Computed values

Compound	Symmetry	Theory	dE_g/dP [meV/GPa]	Calculated hydrostatic deformation potential of the gap (dE_g/dlnV) [eV]	Calculated volume deformation potential of the minimum direct band gap [eV]	Bulk modulus B [GPa]
monoclinic C13H9N5O5Zn	C2/c, monoclinic	r2SCAN+rVV10	-78.8	1.84	1.33	23.3